amorphous phase of InGaZnO4 (3 K/ps quench), Zn atom (bonded to 4 O; 3.88 Å from the defect) at an O vacancy holding one H (charge +1; as H on metal; the missing O was bonded to 1 Ga and 3 Zn; nearest metals Ga at 1.8 Å, Zn at 1.9 Å, Zn at 2.9 Å, Zn at 3.1 Å and Ga at 3.3 Å)
functional: r2SCAN
remark: such values missed their lab check; a learned potential made the glass; includes a lasting rearrangement of the glass
⁶⁷Zn quadrupolar coupling constant C_Q: 19.3 MHz
quadrupolar asymmetry parameter ηQ: 0.49